First-principles data

[DFT-PBE] Ge3Si (R-3m), neutral Ge interstitial, 32-atom cell: largest shift of a host atom = 1.486 Å
[rev-vdW-DF2] 2H-molybdenum(IV) sulfide, Moᵢ (q = 0), 24-atom simulation cell: largest shift of a host atom = 0.954 Å